Simulation summary

SiMe4 adsorbed on fluorinated β-Ga2O3(010), with 2.9 terminal F and 8.7 bridging F per nm² (coverage 0.73 per nm², intact) was studied in r²SCAN+rVV10 (remark: the surface is metastable, as it has a lower form; a bond of the surface opens), where its surface deformation energy equals 1.05 eV, its ΔE$_{def}$ of the adsorbate equals 0.70 eV, its interaction energy (E$_{int}$) of the distorted fragments, adsorbate and surface equals -2.59 eV and its ΔE$_c$,nl on adsorption (nonlocal dispersion term) equals -0.37 eV.
Within transition-state theory on rev-vdW-DF2//r²SCAN+rVV10, the reaction O-H* + SiMe3(NMe2) → O-SiMe2(NMe2)* + CH4 (first ligand exchange) on low-cristobalite SiO$_2$(101) with 4.9 single silanol groups per square nanometre (lateral cell area of 1.63 nm²) (remark: r2SCAN+rVV10 missed its lab check on barriers; a higher saddle may lie on the way) is found to have a log10 of the surface reaction rate constant in s⁻¹, starting from the adsorbed state, at 100 °C of -13.7, a log10 of the surface reaction rate constant in s⁻¹, starting from the adsorbed state, at 200 °C of -8.2, a log10 of the surface reaction rate constant in s⁻¹, starting from the adsorbed state, at 300 °C of -4.6 and a log10 of the surface reaction rate constant in s⁻¹, starting from the adsorbed state, at 400 °C of -2.0.
wurtzite-structure Al$_{0.75}$Sc$_{0.25}$N with 50% of its cation sites occupied by Ga (σ = 0, single SQS configuration, Ga$_{24}$Sc$_{12}$Al$_{12}$N$_{48}$) was studied in LDA (remark: the same calculation in r2SCAN+rVV10 missed its lab check), where its k$_t$^2 equals 9.8 %.
Within B2GP-PLYP-D3(BJ)//ωB97X-D3(BJ), gaseous MoEtCl4 (name: tetrachloro(ethyl)molybdenum) (remark: not checked against measurements) is found to have a vertical IP of 8.39 eV, an IP_ad (cation rearranges during geometry optimization) of 7.93 eV, an electron affinity at the fixed neutral geometry of 3.02 eV, an AEA of 3.49 eV and a vertical electron detachment energy of the anion of 3.65 eV.